| compound | space group | system | theory | remark | result |
|---|---|---|---|---|---|
| CsInBi | P4/nmm | - | r²SCAN+rVV10 | - | crystallographic density Dx 6.04 g/cm^3; energy above the lowest-energy combination of other phases 23 meV/atom; cohesive energy Ec 2.42 eV per atom; density of states at the Fermi level 0.34 per eV per atom |
| La8LuSc7SbAsSe12S8Br2(100) slab | P1 | - | r2SCAN | - | specific surface energy 0.68 J m⁻² |
| SrLa2Y5NiBi6S2(10-116) slab | R3m | - | RPBE | on the Ni side of (1 0 −1 16), next to Ni | RPBE energy barrier for H2 dissociation from the molecularly adsorbed state 0.14 eV; RPBE energy of the H2 dissociation transition state relative to the gas-phase molecule and clean surface -0.20 eV; DFT-RPBE energy of side-by-side H2 dissociation products -0.21 eV |
| Cs8(N3)7(OH) | Pmm2 | (101) surface plane | r2SCAN | - | specific surface energy 0.14 J m⁻² |
| post-perovskite MgGeO3 | Cmcm | neutral O vacancy | r²SCAN with the RPA's correction | - | oxygen vacancy energy E_vac with the random-phase approximation (RPA) correction 5.05 eV |
| Mo5N6 | P6_3/mcm | - | HSE06 | - | calculated band gap Eg 0.00 eV |
| RbLi11TaSb3S16 | P21 | - | r²SCAN+rVV10 | - | incompressibility 28 GPa |
| Hf3Zr3O10Se2 | P2_1/c | - | r²SCAN+rVV10 | - | E_f -3.44 eV per atom |
| LiRhCdSn | P63mc | - | r²SCAN+rVV10 | - | V/N 17.5 A^3/atom |
| L10 CoPt(100) slab | - | - | r2SCAN | - | specific surface energy 2.20 J m⁻² |
| BaAuC6 | R-3m | - | r²SCAN+rVV10 | - | net spin moment 0.00 Bohr magnetons per atom |
| La5Ge2Te2 | Cmce | - | r²SCAN+rVV10 | - | crystallographic density Dx 6.53 g/cm^3; energy above the lowest-energy combination of other phases 58 meV/atom; cohesive energy Ec 5.11 eV per atom; density of states at the Fermi level 0.82 per eV per atom |
| CaMnB2O6 | C2/c | - | r2SCAN | - | V/N 8.7 A^3/atom |
| Cs2MgGe(110) slab | Cmcm | - | r2SCAN | - | specific surface energy 0.24 J m⁻² |
| MgZnSi2O6 | R3 | - | r2SCAN | - | modulus of elasticity in shear 110 GPa; modulus of elasticity in tension 281 GPa |
| Nd2Bi2Ti3O12 | Aea2 | (100) surface | the study of adsorption in HSE06+D4 (starting from r²SCAN's structures) | - | ΔE_ads of H (HSE06-D4) 0.06 eV |